HSE06 hybrid DFT predicts that PtMo₂Ti (P4₂/mmc, #131) (remark: doubtful: it includes the strain energy of another functional's geometry) has a ΔHf of -0.30 eV per atom.
rVV10 predicts that PtCl3I (C2/m) (+2.4% biaxial strain in the (001) plane, other dimensions held) has a total energy per atom referenced to zero strain of 7.300 meV/atom and a mean in-plane stress σ∥ (positive = tensile) of 1.794 GPa.
DFT (PBEsol) gives Hf3ZrMo6Cr2 (R3m) (remark: without LO-TO splitting) a highest Γ-point phonon frequency of 347 cm-1.
SOGGA11 predicts that AuK₃S₂ (R3̄c, #167) (remark: doubtful: it includes the strain energy of another functional's geometry) has a ΔHf of -0.70 eV per atom.
PET-OMat-S (machine-learned potential) gives Ga₃SeP₂ (Immm, #71) a ΔHf of -0.15 eV per atom.
r2SCAN meta-GGA predicts that Zn2SnSiN4 (I-4) (-1% biaxial strain in the (001) plane) has a unit cell dimension a of 4.543 Å, a lattice parameter c of 9.036 Å, a crystallographic density Dx of 5.941 g/cm^3, a mean nearest-neighbour (NN) spacing of 1.862 Å, a d_min(Si–first shell) of 1.753 Å and a longest Si bond length in the first coordination shell of 1.753 Å.
r2SCAN meta-GGA predicts that PdPt₆Ti (P4/mmm, #123) (at 5 GPa) has a unit cell dimension a of 5.521 Å, a lattice parameter c of 3.886 Å, a crystallographic density Dx of 18.57 g/cm^3, a mean nearest-neighbour (NN) spacing of 2.732 Å, a d_min(Pt–first shell) of 2.714 Å and a longest Pt bond length in the first coordination shell of 2.806 Å.
HSE06 hybrid DFT gives ordered Ge₀.₇₅Si₀.₂₅C (P6̄m2, #187) a calculated VBM–CBM gap of 2.28 eV.
HSE06 hybrid DFT predicts that ordered ZnS₀.₂₅Se₀.₅Te₀.₂₅ (Cm, #8) has a ΔHf of -0.81 eV per atom.
DFT (PBEsol) predicts that CuMgCsSe₂ (Cmme, #67) has a Debye temperature from elastic constants of 173.4 K.
rSCAN predicts that PtRhMo (I4mm, #107) (remark: doubtful: it includes the strain energy of another functional's geometry) has a ΔHf of -0.26 eV per atom.
DFT (PBEsol) gives GaRhSr₂ (R3m, #160) a basal-plane ρλ of 17.57 10⁻¹⁶ Ω m², a ρλ along the c-axis of 19.46 10⁻¹⁶ Ω m², a νH of 0.360, a polycrystalline longitudinal sound velocity of 2.914 km s⁻¹, a shear sound speed (polycrystalline) of 1.364 km s⁻¹ and a Debye temperature from elastic constants of 144.4 K.